{"compound": "RhAuIn4", "space_group": "P4/mmm, tetragonal", "system": "(101) slab, 11.1-Å-thick slab", "method": "HSEsol", "calculated electronic band gap [eV]": 0.00}
{"compound": "Ti3Cu", "space_group": "P4/mmm, tetragonal", "system": "(110) slab, 4.0-Å-thick slab", "method": "DFT-LDA", "remark": "doubtful: it includes the strain energy of another functional's geometry", "γ_surf [J/m^2]": 1.99}